Calculated properties

SnSi7 (space group R3, rhombohedral), neutral V_Sn, simulation box of 32 atoms by PBE -> largest spin moment on one atom 0.000 μB
Ca3Sr(111) surface (space group Pm-3m, cubic), film 6.4 angstroms in thickness by LDA -> density of states within about 0.2 eV of the Fermi level 1.190 states/eV per atom
As2SeS2 (space group Cm, monoclinic) by PBE+D4 -> hole mass (harmonic mean over directions) 0.282 m_e, highest zone-centre vibration of the computed cell 325.8 cm⁻¹
Ti2PtNiSi2 (space group Pmn21), (100) surface, 7.4 Å film by LDA (remark: doubtful: it includes the strain energy of another functional's geometry) -> surface energy 2.75 J/m²
Sr2HfRuO6(100) surface (space group I4/m, tetragonal), film 8.5 angstroms in thickness by PBE -> magnetic moment 0.20 μB per atom
Sn2SSe3 (space group Cm, monoclinic), isolated sheet, 1 ML by PBE+D3(BJ) (remark: doubtful) -> electron affinity 5.18 eV
MgPbSeTe (space group R3m, rhombohedral), neutral V_Se, simulation box of 28 atoms by r2SCAN -> largest shift of a host atom 0.403 Å
TiTaSi4(010) surface (space group Amm2, orthorhombic), film 5.3 angstroms in thickness by PBEsol -> density of states within about 0.2 eV of the Fermi level 0.637 states/eV per atom